DFT results

With a calculation of effective masses (r2SCAN on HSE06+D3's structure, without spin-orbit coupling), we obtain for monoclinic Ga₂S₅ in C2/c a vertical energy spacing from the valence band edge to the next band below of 0.00 eV.